DFT results

We ran RPBE//rev-vdW-DF2 on adsorbed H$_2$O → adsorbed OH + adsorbed H on Ru(10-15) bearing 2.4 Me-amd ligands per nm² (1.69 nm² cell, Me-amd: N,N'-dimethylacetamidinate) (remark: not checked against measurements) and found that its ΔE$_r$ (each adsorbed species calculated separately) is -0.40 eV.
When the reaction Rh(CH2CHCHCH2)(Cp)* + O* → Rh(CH2CHCHCH)(Cp)* + OH* on Rh(100) is calculated with rev-vdW-DF2 (remark: this method puts whole depositions too far uphill; an adsorbate's ring lies on the surface, and has nearly left its metal), the ΔE$_r$ (each adsorbed species calculated separately) is -0.39 eV.
When the elementary step AlH(CH$_3$)$_2$I(ads) + Cu(ads) → Al(CH$_3$)$_2$I(ads) + CuH(ads) on η2-CuAl(001) (Al/Cu termination, axes b < c < a) is calculated with optB88-vdW//rev-vdW-DF2 (remark: this method puts whole depositions too far uphill), the ΔE$_r$ (each adsorbed species calculated separately) is -0.44 eV.
We ran rev-vdW-DF2 on cyclo[C(CH$_3$)CH$_2$CH$_2$CH$_2$CH]_ads → cyclo[C(CH$_3$)CH$_2$CH$_2$CHCH]_ads + H_ads at the Hf/N-terminated HfN(100) surface (remark: not checked against measurements) and found that its ΔE$_r$ (each adsorbed species calculated separately) is -0.20 eV.
We ran r2SCAN+rVV10//rev-vdW-DF2 on SiCl$_2$CH$_3$* → CH$_3$* + SiCl$_2$* on Si-terminated Mo$_5$Si$_3$(110) (remark: not checked against measurements) and found that its ΔE$_r$ (each adsorbed species calculated separately) is -0.14 eV.
When the reaction MoH2(cyclo[CCHCHCHCH])(Cp)* → MoH2(Cp)* + cyclo[CCHCHCHCH]* on Si-terminated hexagonal MoSi2(10-11) is calculated with optB88-vdW//rev-vdW-DF2 (remark: this method puts whole depositions too far uphill), the ΔE$_r$ (each adsorbed species calculated separately) is -0.75 eV.
When the loss of one Cl atom from adsorbed SiCl$_3$CH$_3$ to the Co(0001) surface, leaving SiCl$_2$CH$_3$* and Cl* is calculated with rev-vdW-DF2 (remark: not checked against measurements), the ΔE$_r$ (each adsorbed species calculated separately) is -1.56 eV.
We ran rev-vdW-DF2 on the decomposition of CH$_3$CHCH$_2$* into CH$_3$CHCH* and H* over Si/Ti-terminated TiSi$_2$(131) in the C54 phase (lattice constants ordered a < b < c) (remark: not checked against measurements) and found that its ΔE$_r$ (each adsorbed species calculated separately) is -0.09 eV.
When the ligand transfer O* + PCl3 → O-PCl2* + Cl*, which hands Cl to a top Y atom (originally bonded to 5 O) on Y$_2$O$_3$ (bixbyite), (111) surface, no adsorbates (simulation cell with a 1.94 nm² cross-section parallel to the surface) is calculated with HSE06-D3(BJ)//r2SCAN+rVV10 (remark: not checked against measurements; the ligand ends on another atom), the reaction energy ΔE$_r$ from the isolated reactants to the product is -3.89 eV and the best-site reaction energy, ΔE$_r$, with the separated reactants as the zero of energy is -4.32 eV.
We ran rev-vdW-DF2//r2SCAN+rVV10 on the reaction SiH3* → SiH2* + H* (decomposition of an adsorbed fragment; the group's H moves to a surface Al atom that is three or more bonds from its site, and its Si atom bonds to a surface N atom that is two bonds from its site) at two bonded surface atoms (Al-H and N-SiH3) on otherwise clean AlN(10-10) (calculated in a cell of 1.23 square nanometers) (remark: not checked against measurements) and found that its total-energy change on reaction is 0.93 eV.
When the reaction Si-O + NH3 → Si-NH2 + H-O of one molecule with one Si-O bond in vitreous HfSiO$_4$ (one reaction site chosen for a low transition state: 1.59 Å bond, attacked Si 4-fold coordinated by O, leaving O linked to 1 Si and 1 Hf at 117° from the bond) is calculated with rev-vdW-DF2 on r2SCAN+rVV10 geometries (remark: the same calculation in r2SCAN+rVV10 missed its lab check on reaction energies; a learned potential made the glass; other bonds change too; the search is unsure in glasses with a metal; the attacked bond doesn't fully break), the E(product) − E(empty glass) − E(free molecule) is -0.17 eV.
When the reaction Si-O + HCl → Si-Cl + H-O of one molecule with one Si-O bond in bond-switch-generated a-SiO$_2$ of normal density (lowest located in a site search for this bond type) is calculated with r2SCAN+rVV10 (remark: this method missed its lab check on reaction energies; the glass is a bond-switching model), the E(product) − E(empty glass) − E(free molecule) is -0.23 eV.
When the reaction Cu(acac)2* → Cu(acac)* + acac* on Al-terminated θ-CuAl2(001) (acac: acetylacetonate) is calculated with optB88-vdW//rev-vdW-DF2 (remark: this method puts whole depositions too far uphill; the surface itself rearranges), the ΔE$_r$ (each adsorbed species calculated separately) is -1.62 eV.
We ran optB88-vdW//rev-vdW-DF2 on the reaction H$_2$* → 2 H* on Al-terminated Al$_3$Ti(110) precovered with 8.6 I per nm² (1.4 nm² of surface per periodic cell) (remark: not checked against measurements; the surface itself rearranges; the layer rearranges into a lower form than its reference; an adsorbed state may be short-lived; the layer has a lower arrangement that the search missed; the search may have missed a lower arrangement of the layer; may include a further rebuilding of the surface) and found that its ΔE$_r$ (each adsorbed species calculated separately) is -0.45 eV.
We ran RPBE//rev-vdW-DF2 on the *N2H4 + *I → *NH2NH + *HI step over N-terminated ε-phase TaN(10-11) (remark: not checked against measurements) and found that its ΔE$_r$ (each adsorbed species calculated separately) is 1.16 eV.
When the etch step (*Si)(*SiF)SiF2 + F2(g) → (*Si)SiF3 + *SiF2 (F2 breaking the Si-Si chain bond; once the site has reacted with 1 F2) on fluorine-terminated silicon (110) with one Si-F bond per top-layer atom (computational cell spanning 1.25 nm² in the surface plane) is calculated with RPBE//r2SCAN+rVV10 (remark: not checked against measurements; a ligand bridges two atoms, which the equation doesn't show; the molecule's second half may instead land elsewhere or escape), the energy of the product state with respect to the non-interacting reactants is -5.76 eV.